Simulation summary

formula & symmetry & system & theory & result \\
\hline
monoclinic Sr$_2$MnSn$_2$O$_8$ & C2/m, no. 12 & - & r2SCAN+U & F$_{vib}$(50 K) 65 meV per atom; F$_{vib}$(100 K) 63 meV per atom; F$_{vib}$(200 K) 54 meV per atom; F$_{vib}$(298 K) 38 meV per atom; F$_{vib}$(600 K) -49 meV per atom; F$_{vib}$(1000 K) -220 meV per atom \\
tetragonal Ge$_3$O$_4$ & P4$_2$/mbc, no. 135 & absolute temperature 300 K & DFT (r2SCAN) & median group velocity v$_g$ of the heat carriers in the most thermally resistive direction 2.4 km s⁻¹; median phonon scattering time for heat-carrying modes in the direction of poorest heat conduction 25 ps \\